Calculated properties

Pd3Nb4P8 [P-4m2] / GGA-PBEsol / density of electronic states g(E) within roughly 0.4 eV on either side of the Fermi level: 0.421 states/eV per atom
Ru3NbTaTi [Pmm2], -1.5% (001) biaxial strain / GGA-PBEsol / density of electronic states g(E) within roughly 0.4 eV on either side of the Fermi level: 0.731 states/eV per atom / average in-plane stress (tensile positive): -5.158 GPa